Task: estimate the r2SCAN+rVV10 with HSE06 band edges result for Ag vacancy in BaAg2SnSeS3 (space group P1) (site 1a at 0 0 0, in the growth that favours it most).
Answer: formation energy with the Fermi level at midgap -0.31 eV

Q: What does r2SCAN with HSE06 band edges give for a S self-interstitial in Sc$_{2}$S$_{3}$ (scandium sesquisulfide) (space group C2/m) (in the growth that favours it most)?
A: The formation energy with the Fermi level at midgap is 1.30 eV.